DFT results

formula; space group; case; functional; remark; result
Al3Ti; I4/mmm; Co on Al's site, the 4d Al site, D022 structure; r2SCAN + defect scattering theory; "not checked against measurements; it's magnetic in only some functionals"; "direction-averaged residual resistivity per atomic percent in the dilute limit 24.5 μΩ cm per at.%; a-axis residual resistivity per atomic percent in the dilute limit 23.5 μΩ cm per at.%; Δρ_0,c per at.% in the dilute limit 26.5 μΩ cm per at.%"
P21/c monoclinic phase of HfO2 with La dopants on 12.5% of cation sites and Mo co-dopants on 6.25%; -; relaxed lattice parameters and positions (zero stress), one Hf26La4Mo2O64 SQS, no configurational averaging; DFT-LDA; "not checked against measurements; the monoclinic phase is strongly distorted"; "shortest edge length of the pseudo-cubic unit cell 5.132 Å; middle pseudocubic lattice parameter 5.142 Å; longest pseudocubic lattice parameter 5.358 Å"
amorphous InGaZnO4 of low density (4.75 g/cm³); -; O atom (bonded to 3 In at 2.05 to 2.15 Å), defect-free, quenched sample 6; LAK on r2SCAN geometries; "such values missed their lab check; a learned potential made the glass"; ¹⁷O quadrupolar coupling constant C_Q 4.81 MHz
one additional F atom incorporated in an amorphous Ti35Si22N43 matrix; -; mean over sampled cells, zero-point vibrations neglected; RPBE on rescaled r2SCAN geometries; "not checked against measurements; the glass itself settled at a site, which makes this unsure; for H in metallic glasses such barriers are mostly above the measured ones; a learned potential made the glass"; activation energy for diffusion 2.39 eV
the reaction CHCHCHCHCH* + O* → CHCHCCHCH* + OH* on Mo(110); -; -; optB88-vdW//rev-vdW-DF2; not checked against measurements; reaction energy E_rxn, non-interacting separate adsorbates 0.70 eV
surface-fluorinated wurtzite ZnO(10-10), θ(F) = 11.9 nm⁻²; -; reaction Zn(SCH3)* + F* → Zn vacancy + ZnF(SCH3)(g) at a top Zn atom (originally bonded to 4 F and 1 O), 1.34 nm² slab cell; HSE06-D3(BJ)//r2SCAN+rVV10; "not checked against measurements; the surface is metastable, as it has a lower form"; energy cost of releasing the etch product from the surface into the gas phase 3.06 eV
In4AsP3; P-43m; interstitial Ta, an ordered alloy; HSE06 hybrid DFT; -; "minimum Ta–P interatomic distance in charge state +5 2.41 Å; minimum Ta–P interatomic distance in charge state +4 2.42 Å; minimum Ta–P interatomic distance in charge state +2 2.41 Å; minimum Ta–P interatomic distance in charge state +1 2.40 Å"
non-crystalline In–Ga–Zn oxide with [In]:[Ga]:[Zn] = 3:2:1; -; "O atom (bonded to 2 In, 1 Ga and 1 Zn; 3.70 Å from the defect) at interstitial H (charge -1; as a hydroxyl; nearest metals Zn at 2.3 Å, In at 2.5 Å, Ga at 2.6 Å, In at 2.8 Å and In at 3.4 Å)"; HSE06 on r2SCAN geometries; "such values missed their lab check; a learned potential made the glass; it may ionize in a larger cell; metals trap two of the electrons, and in HSE06 such forms are almost never as stable as charge +1; the sign means little, as η is near 1"; ¹⁷O quadrupolar coupling constant C_Q 2.57 MHz
wurtzite ZnO with Be on 25% of the cation sites; -; (0001) film at +3% biaxial strain, one quasi-random Zn36Be12O48 cell; r2SCAN+rVV10; -; "density 5.276 g/cm^3; effective polar phonon frequency (⊥ c) 412 cm-1; effective frequency of polar phonons polarized along c 394 cm-1"
Cu2SnTe3; Imm2; structure optimized with r2SCAN, axes chosen so that b > c > a; LAK; "without dispersion, so weakly bound layers or chains may lie too far apart; its Fermi surface is small, so slight doping could change this greatly; it has a gap, or nearly one, in some functional, so may be no metal"; ballistic conductance per unit area across the (111) plane 0.0192 ×10¹⁵ S/m²
(Zn, Ti) co-doped layered hexagonal AlN with 16.7% Zn and 16.7% Ti on the cation sites, layers held flat; -; relaxed lattice parameters and positions (zero stress), one Al32Zn8Ti8N48 SQS, no configurational averaging; r2SCAN+rVV10; -; "mean q_B(Al) 2.52 e; mean q_B(Zn) 1.16 e; mean q_B(Ti) 2.06 e; mean q_B(N) -2.22 e"
the reaction cyclo[CH(O)CH2CH2CHCHCH2CH2CH]* + O* → cyclo[CCH2CH2CH(O)CHCH2CH2CH]* + OH* on Rh(111); -; -; harmonic transition-state theory on optB88-vdW//rev-vdW-DF2; the same calculation in rev-vdW-DF2 missed its lab check on barriers; "log10 of the forward rate coefficient in s⁻¹ per surface site at 200 °C, for unit coverages of the reactants 2.8; log10 of the forward rate coefficient in s⁻¹ per surface site at 300 °C, for unit coverages of the reactants 4.7; log10 of the forward rate coefficient in s⁻¹ per surface site at 400 °C, for unit coverages of the reactants 6.0; log10(k_rev/s⁻¹) at 300 °C, per site at unit coverages 3.4"
Mo + Tc system (two neutral atoms in free space); -; lowest state found, E(AB) − E(A) − E(B); scalar-relativistic r2SCAN; not checked against measurements; "pair interaction energy at an interatomic distance of 0.7 Å 878.3 eV; pair interaction energy at an interatomic distance of 0.8 Å 520.2 eV; pair interaction energy at an interatomic distance of 0.9 Å 303.3 eV"
gas-phase protolysis NiCp2 + HCl → NiCpCl + CpH; -; -; ωB97M-V//ωB97X-D3(BJ); this method missed its lab check on transition metals' reaction enthalpies; "enthalpy of reaction at 298 K 8.1 kJ mol⁻¹; Gibbs free energy change for the reaction at 100 °C and 1 bar -6.6 kJ mol⁻¹; Gibbs free energy change for the reaction at 200 °C and 1 bar -10.1 kJ mol⁻¹; Gibbs free energy change for the reaction at 300 °C and 1 bar -13.3 kJ mol⁻¹; Gibbs free energy change for the reaction at 400 °C and 1 bar -16.4 kJ mol⁻¹"
amorphous SiO2 surface with an OH density of 4.1 nm⁻²; -; "reaction O-H* + Hf(MeCp)2Me(OMe) → O-Hf(MeCp)2(OMe)* + CH4 (Hf(MeCp)2Me(OMe) = methoxo(methyl)bis(methylcyclopentadienyl)hafnium) at a full inhibitor layer of acetic acid (bound by AcOH + OH* → C2H3O2* + H2O; 3.4 per nm²), less one molecule per cell,, surface cell area 1.45 nm², p = 10 Pa"; transition-state theory on rev-vdW-DF2//r2SCAN+rVV10; "not checked against measurements; one patch of a glass that a learned potential made; the slab has a lower form; with estimated vibrations"; "log10 of the site-normalized net reaction rate in s⁻¹ at 150 °C, with competing channels neglected -2.7; log10 of the site-normalized net reaction rate in s⁻¹ at 250 °C, with competing channels neglected -2.6; log10 of the site-normalized net reaction rate in s⁻¹ at 350 °C, with competing channels neglected -2.5"
alpha-aluminum oxide; -; P_Al center, spin state with total moment 0 μB for defect charge -2 and 1 μB for defect charge -3; r2SCAN meta-GGA; "one charge is never the lowest (negative U); such energies were too low in their lab check"; "E_abs for electron photoemission to the conduction band from q = -3 (vertical) 2.79 eV; E_em^vert (h⁺ capture, initial q = -3) 4.36 eV"
the (33-62)[1-100] symmetric tilt grain boundary in hcp Ru; -; -; r2SCAN meta-GGA; -; shortest Ru-Ru contact 2.44 Å
HfO2; Pca21; Mg on Hf's site, with the pure elements as reservoirs; r2SCAN with HSE06 band edges; not checked against measurements; "defect formation energy E^f for a mid-gap Fermi level 3.84 eV; q minimizing the formation energy E_f(q) at E_F = E_g/2 above the VBM -2 e"
a-Si3N4 surface bearing 4.3 NH2 groups and 4.3 NH groups per nm²; -; "HfCl4 adsorbed on a full inhibitor layer of hexafluoroacetylacetone (enol) (bound by Hhfac + NH2* → C5HO2F6* + NH3; 1.7 per nm²), less one molecule per cell,, surface cell area 1.16 nm², p = 10 Pa"; transition-state theory on optB88-vdW//r2SCAN+rVV10; "not checked against measurements; one patch of a glass that a learned potential made; the slab has a lower form; with estimated vibrations"; log10 of the equilibrium fractional coverage of the molecular (non-dissociated) precursor state at 250 °C, ignoring its reactions 0.0
LiRuSn4; I4/mcm; after r2SCAN structural relaxation; r2SCAN + SOC + Boltzmann transport with a constant mean free path; "the same calculation in r2SCAN missed its lab check; so anisotropic that a polycrystal's value can lie far from the mean"; "low-field ordinary Hall constant at 295 K for a field applied along the a direction (positive if hole-like) 7.22 ×10⁻¹⁰ m³/C; ordinary part of the weak-field Hall coefficient at 295 K for H//c (R_H < 0 if electron-like) 15.0 ×10⁻¹⁰ m³/C; 295 K ordinary Hall coeff. (low field, avg. over directions, − for electrons, + for holes) 9.81 ×10⁻¹⁰ m³/C"
rocksalt zirconium mononitride; Fm-3m; (O_N–Va_N) defect complex, lowest-energy structure on the migration pathway; GGA-PBEsol; "a rival form or path lies close; not checked against measurements"; V_rel 0.3 Å³
hexagonal gallium(III) nitride; -; Ga_i center, spin state with total moment 1 μB for defect charge +2 and 0 μB for defect charge +1; r2SCAN meta-GGA; "one vibration describes it poorly; from an extrapolated curve; such barriers missed their lab check, and real ones can be far lower"; classical e⁻ capture barrier (CCD curve crossing, q_initial = +2) 0.01 eV
the gas-phase ion-pair formation e⁻ + GeCp(OH) → GeCp⁺ + OH⁻ + e⁻; -; -; B2GP-PLYP-D3(BJ)//ωB97X-D3(BJ); not checked against measurements; thermodynamic energy threshold E_thr at 0 K 7.61 eV
loss of one H atom from adsorbed CH3OH to the Al/Ni-terminated NiAl(110) surface, leaving CH3O* and H*; -; -; RPBE//rev-vdW-DF2; -; "forward barrier E_a,fwd, referenced to the adsorbed reactant 0.66 eV; transition-state energy relative to the gas-phase reactant 0.45 eV"